RbLiVCl₆ (space group P312) / r2SCAN+U+rVV10 / net magnetic moment μ: 0.11 μ_B/atom